Computed values

With r2SCAN, we obtain for Sr3Fe3Si2SbO14 (P321) (spins parallel) (remark: doubtful: the cell isn't fully relaxed) a total magnetic moment per atom of 0.65 μ_B/atom.

With PBEsol, we obtain for MoLuN₃ (Ama2) a m_h* (harmonic average over directions) of 0.776 m₀ and a median optical excitation energy of 4.525 eV.

With HSE06, we obtain for Co2NiGa (P4/mmm) a calculated VBM–CBM gap of 0.00 eV.

Calculations on RhC₆N₆H₃ (P3̄1m) with r2SCAN yield a cell volume per atom of 13.6 Å^3/atom.

Calculations on Al₂In₃P₂N₂As (Pm) (+2% [001] uniaxial strain) with SG4 yield an E(ε) − E(0) of 2.885 meV/atom and a uniaxial normal stress (compression negative) of 2.410 GPa.

With PBEsol, we obtain for NiPd₂Ta (I4/mmm) (remark: without LO-TO splitting) a highest Γ-point phonon frequency of 243 cm⁻¹.

Calculations on CuCaOS (P6₃mc) with MACE-MPA-0 (machine-learned potential) (remark: without LO-TO splitting) yield a highest Γ-point phonon frequency of 422 cm⁻¹.

With HSE06, we obtain for BiInAgNi₃ (P6̄m2) (remark: without LO-TO splitting) a highest Γ-point phonon frequency of 202 cm⁻¹.

Calculations on GeSc₂HfO₆ (P6̄m2) with SevenNet-l3i5 (machine-learned potential) yield a bulk modulus of 138 GPa.

Calculations on PbCa₃H₂ (Cmcm) with SevenNet-l3i5 (machine-learned potential) yield a ΔE_f of -0.60 eV/atom.

Calculations on K2TeI6 (I4/m) (on the lattice of K2TeAt6) with HSE06 yield a calculated lowest direct bandgap of 2.575 eV and a m_h* (harmonic average over directions) of 1.092 m₀.

Calculations on ZnCd₅Se₅Te (P3) with mBJ yield a calculated lowest direct bandgap of 1.870 eV.

With r2SCAN, we obtain for Fe₃V (I4/mmm) (remark: doubtful) a cell volume per atom of 12.2 Å^3/atom.

With MS0, we obtain for Mg2La3In (Cmmm) (remark: doubtful: it includes the strain energy of another functional's geometry) a ΔE_f of -0.30 eV/atom.

Calculations on Cu₇W₆ (R3̄m) (+1% [11̄00] uniaxial strain) with r2SCAN yield an average Poisson strain of -0.386 %.

With PBEsol, we obtain for ordered Mo₀.₅W₀.₅Ru₃Ge₄ (R3) a density of states N(E) averaged over approximately E_F ± 0.4 eV of 0.610 states/eV per atom.